DFT results

crystal; space group; functional; remark; top zone-centre optical mode [cm-1]
Ba3HfSnPbO9; P3m1; DFT (PBEsol); without LO-TO splitting; 765